First-principles data

Within PBEsol+DMFT, manganese molybdate [C2/c] (remark: not the ground state) is found to have a largest paramagnetic-state d-shell local moment at long times of 4.792 μB and a maximum instantaneous local moment of a d shell of 4.814 μB.